{"formula": "the reaction CH3OH* → CH3O* + H* on Mo(110) precovered with 6.2 I per nm²", "case": "1.12 nm² cell", "xc": "harmonic transition-state theory on optB88-vdW//rev-vdW-DF2", "remark": "the same calculation in rev-vdW-DF2 missed its lab check on clean surfaces' barriers; any barrier to entering the layer is left out", "log10 of the reaction probability per collision from the gas (300 °C, if the layer doesn't block it)": -1.1}
{"formula": "interstitial O in amorphous In-Ga-Zn oxide (In:Ga:Zn = 1:1:4)", "case": "at a site where it rests at charge 0 as a peroxide ion, with O bonded to Zn at 2.00 Å, In at 2.20 Å, and O bonded to Zn at 1.97 Å, Zn at 1.99 Å", "xc": "DD-PBE0", "remark": "a learned potential made the glass; not checked against measurements, and a related check on crystals missed; a single hole may be bound too weakly; one site in one model; includes a lasting rearrangement of the glass; a lower form of another sort isn't counted", "transition level below conduction band (0/-1) [eV]": 0.98, "transition level below conduction band (-1/-2) [eV]": 1.72, "transition level above valence band (0/-1) [eV]": 2.32, "transition level above valence band (-1/-2) [eV]": 1.58}